HSE06 predicts that the (010) surface of KAlTi2O6 [C2/c] (11.4 Å film) has an electron affinity of 2.26 eV.

WC gives the (110) surface of Be2SeTe [I-42d] (9.5 Å film) an ionization potential of 5.73 eV.

HSEsol gives Zr2V3IrGa2 [Imm2] a magnetic moment of 0.76 μB/atom.

HSE06 predicts that an indium-for-silicon substitution in copper silicide Cu3Si [C2/m, monoclinic] (substituted fraction x = 1/8) has a substitution energy of 0.10 eV.

r²SCAN gives Cu4Hg2Ge2Te3S5 [Pm, monoclinic] a mean distance from S to its 4 nearest neighbours of 2.393 Å and a mean distance from Te to its 4 nearest neighbours of 2.623 Å.

PET-OMat-S (machine-learned potential) predicts that Cu substituting for Zn (site 3 of 4) in Zn2SSe [Pmc21] (1 in 16) has a substitution energy of 1.34 eV.

PBEsol gives a neutral oxygen monovacancy (next to 1 Cu) in barium copper oxide Ba2CuO4 [I4/mmm, tetragonal] (35-site supercell) (remark: doubtful: the average over energy may be far from the value at the Fermi level itself, and can even change the other way) a density of states within about 0.4 eV of the Fermi level of 0.426 states/eV per atom.

r²SCAN predicts that an aluminum-for-platinum substitution (site 5 of 5) in TaPt14Cu intermetallic [P4/mmm, tetragonal] (3.57% Al substitution) has a density of states within about 0.4 eV of the Fermi level of 0.878 states/eV per atom.

SevenNet-0 (machine-learned potential) predicts that SrAgZn2In intermetallic [Imm2, orthorhombic] has a shear modulus (Hill average) of 9.52 GPa, a Young's modulus (Hill average) of 26.66 GPa, a Poisson's ratio (Hill average) of 0.400, a longitudinal speed of sound in a polycrystal of 3.029 km/s, a transverse speed of sound in a polycrystal of 1.239 km/s and an elastic Debye temperature of 145.6 K.

HSE06 gives a neutral W-on-Te antisite (site 1 of 3) in NbW3S5Te3 [P3m1] (36-atom cell, from the pure elements) (remark: doubtful: it includes the strain energy of another functional's geometry) a formation energy of 4.36 eV.

r²SCAN+rVV10 gives the (110) surface of TaNi4Al5 intermetallic [P4/mmm, tetragonal] (6.0 Å thick film) a calculated band gap of 0.00 eV.

HISS gives the (10-10) surface of Zr3IrGa5 intermetallic [P-62m, hexagonal] (23.0 Å thick film) a density of states within about 0.2 eV of the Fermi level of 0.254 states/eV per atom.

r²SCAN gives Pb substituting for Zr in Zr3O [R-3c] (1 in 24) a density of states within about 0.4 eV of the Fermi level of 0.576 states/eV per atom.

PET-OMat-S (machine-learned potential) gives the magnesium scandium germanide MgSc2Ge2 [P4/mbm, tetragonal] an elastic constant C44 of 71.79 GPa, a Poisson's ratio (Hill average) of 0.231, a longitudinal speed of sound in a polycrystal of 5.929 km/s, a transverse speed of sound in a polycrystal of 3.505 km/s and an elastic Debye temperature of 429.3 K.

r²SCAN predicts that La substituting for Ca in CaPd4P2 [P42/mnm] (1 in 4) has a density of states within about 0.4 eV of the Fermi level of 0.513 states/eV per atom.

rVV10 gives a (110) film of TiAuZn2 (about 9 Å thick, with Cd for the outermost Zn) a work function of 4.68 eV.

MACE-MPA-0 (machine-learned potential) predicts that CaMnFeSi2 [I-4m2] has a formation energy of -0.46 eV/atom.

r²SCAN+SOC gives the (110) surface of Zr2AuZn intermetallic [P4/mmm, tetragonal] (8.7 Å thick film) a density of states within about 0.2 eV of the Fermi level of 1.073 states/eV per atom.

HSE06 gives a neutral gold interstitial in Au2Zn3Sn2 intermetallic [P6_3/mmc, hexagonal] (42-site supercell) (remark: doubtful: a label or description may not fit the structure that was computed) a density of states within about 0.4 eV of the Fermi level of 0.277 states/eV per atom.

MVS predicts that the PtGeS (100) surface [Pca2_1, orthorhombic] (11.7 Å thick film) has an electron affinity of 4.82 eV.

r²SCAN+D3(BJ)-ATM gives a neutral Ga-on-Ti antisite (11-fold site) in Ti5GaSi2 [I4/mcm] (32-atom cell) a density of states within about 0.4 eV of the Fermi level of 0.944 states/eV per atom.

PBEsol predicts that the (10-10) surface of lithium lanthanum silver phosphide LiLaAg2P2 [P-3m1, trigonal] (11.1 Å thick film) has a mean distance to the nearest neighbour of 2.568 Å, a distance between the film's outermost nuclei of 9.667 Å and a shortest distance between two atoms of 2.407 Å.

r²SCAN predicts that Li substituting for Ge in GeSb2Te4 [R3m] (1 in 4) has a calculated widest gap near the Fermi level of 0.334 eV and a calculated gap between filled and empty levels of 0.000 eV.

r²SCAN gives a gallium-for-aluminum substitution (12-fold site) in ZrCu4Al8 intermetallic [C2/m, monoclinic] (substituted fraction x = 1/16) a lattice constant a of 10.02 Å, a lattice constant b of 8.607 Å, a lattice constant c of 5.044 Å, a mean distance from the doped site to its 12 nearest neighbours of 2.732 Å and a change in volume per atom of 0.009 %.